DFT results

optB88-vdW//rev-vdW-DF2 run on an adlayer of CO on Rh(100), 1.16 nm² cell finished: mean adsorption energy per adsorbate (negative if bound) (0.9 per nm²) = -2.06 eV, mean adsorption energy per adsorbate (negative if bound) (3.4 per nm²) = -2.06 eV, mean adsorption energy per adsorbate (negative if bound) (5.2 per nm²) = -2.06 eV, mean adsorption energy per adsorbate (negative if bound) (6.9 per nm²) = -2.05 eV, mean adsorption energy per adsorbate (negative if bound) (8.6 per nm²) = -2.00 eV, mean adsorption energy per adsorbate (negative if bound) (10.3 per nm²) = -1.97 eV